Computed values

Calculations on the (100) surface of DyCuAs2 (space group P4/nmm) (3.9 Å film) with BEEF-vdW yield a spin polarisation near the Fermi level of -66.16 % and a largest spin moment on one atom of 4.447 μB.

Calculations on Co₄PSi₃Y₂ (space group P4mm) with optPBE-vdW yield a density of states within about 0.4 eV of the Fermi level of 0.639 states/eV per atom, a spin polarisation near the Fermi level of 7.09 % and a largest spin moment on one atom of 0.272 μB.

Calculations on a neutral Cs vacancy (site 1 of 2) in CsFeF4 (space group P4/nmm) (24-atom cell) with DFT-PBEsol (remark: not the ground state; doubtful: the moment doesn't fit the electron count, so bands are partly filled on this k-mesh) yield a net spin moment of the cell of 18.77 μB and a largest spin moment on one atom of 3.920 μB.

Calculations on Sc5SnTe5 (space group C2/m) with DFT-PBEsol yield a computed band gap of 0.0 eV.

Calculations on the (010) surface plane of GeMoZr (space group Pnma) (d_slab = 7.1 Å) with WC yield a work function of 3.9 eV.

Calculations on the (010) surface plane of AuKSe (space group Cmcm) (d_slab = 16.3 Å) with DFT-HSE06 yield a mean distance to the nearest neighbour of 2.730 Å, a distance between the film's outermost nuclei of 15.70 Å and a shortest distance between two atoms of 2.421 Å.

With optPBE-vdW, we obtain for the (112̄0) surface plane of N₄TiVZr₂ (space group R3m) (d_slab = 7.7 Å) (remark: doubtful: it includes the strain energy of another functional's geometry) a surface energy of 2.5 J/m².

With DFT-HSE06, we obtain for the (001) surface plane of GaInZn (space group C2/m) (d_slab = 11.9 Å) (remark: doubtful: it includes the strain energy of another functional's geometry) a surface energy of 0.8 J/m².

With v2-sregTM, we obtain for the (110) surface plane of AlAuTi (space group I4mm) (d_slab = 8.3 Å) a density of states within about 0.2 eV of the Fermi level of 0.906 states/eV per atom.

With DFT-PBEsol, we obtain for BeSeTe₃Zn₃ (space group Cm) an elastic Debye temperature of 252.2 K.

Calculations on Sn substituting for Ir in Sr4IrO6 (space group R-3c) (1 in 4) with MS0 (remark: doubtful: it includes the strain energy of another functional's geometry) yield a substitution energy of -3.0 eV.

Calculations on a V_Se (q = 0) center in a sheet of NiSe₂ (supercell of 36 atoms) with DFT-HSE06 yield a height between the outermost atoms of 2.567 Å, a mean outward shift of the defect site's first shell of neighbours of 0.055 Å and a largest shift of a host atom of 0.082 Å.